r²SCAN+rVV10 predicts that the (100) Se8S surface in C2, monoclinic has an ionization potential (IP) of 5.36 eV.
r2SCAN meta-GGA predicts that Er5Hg2Te2 in Cmce, orthorhombic has a second-highest principal plasma energy divided by the highest of 0.98, a solar absorptivity of a planar surface of 53 %, a daylight transmittance at a film thickness of 10 nm of 38 %, a plasmonic quality factor −ε1/ε2 at 250 nm of 0.00, a reflectance R at λ = 250 nm of 38 % and a reflectance contrast between polarisations at 250 nm of 11 points.